Q: What does DFT (LDA) give for Ag5 O6 Pb2 (P-31m)?
A: The electronic density of states near the Fermi level (within about 0.4 eV) is 0.120 states/eV per atom.